With r²SCAN+rVV10, we obtain for C28H18Cl6Cu2N2O16 (#2) a formation energy of -0.46 eV/atom.
Calculations on GaPtHf4 (#124) with r²SCAN yield a formation energy of -0.62 eV/atom.
Calculations on CaInPuBr6 (P-31c) with r²SCAN+rVV10 yield a formation energy of -1.76 eV/atom.
Calculations on Mg2NbPd9 (P4/mmm) with r²SCAN yield a formation energy of -0.49 eV/atom.